First-principles data

1. GeSn2Si (Cm): DFT (PBEsol) formation energy per atom 0.18 eV per atom
2. Cd5HgS6 (P31m): HSE06 hybrid DFT calculated Eg 1.90 eV
3. Si3Ge2Sn (I-4m2), at 2 GPa: PET-MAD-S 1.6 (machine-learned potential) direction-averaged lattice contribution to the thermal conductivity at room temperature 25.96 W m-1 K-1, lattice contribution to the thermal conductivity normal to the c axis at room temperature 30.85 W m-1 K-1, average lattice thermal conductivity of the isotopically pure crystal at room temperature 28.65 W m-1 K-1
4. lithium osmium fluoride (LiOsF6) (R-3): DFT-LDA (remark: doubtful: it relaxed to a cell whose proportions differ from the given one's by over 8%) maximum spin magnetic moment on a single atom 1.973 μB
5. Cd3STe2 (Imm2), -3% biaxial strain in the (001) plane, other dimensions held: DD-RSH-CAM calculated Eg^dir 1.759 eV
6. BeInAlTeSe3 (P1), at 1.5 GPa: r2SCAN meta-GGA volume 25.2 Å³ per atom
7. Ca4La4IrRu intermetallic (I4/mmm), +1% isotropic strain within the (001) plane: DFT (PBEsol) volume 35.4 Å³ per atom
8. copper indium germanide (Cu3In2Ge) (P6/mmm), in the Ni3In2Ge lattice: DFT (PBEsol) (remark: without LO-TO splitting) highest-frequency Γ mode without LO–TO splitting 288 cm^-1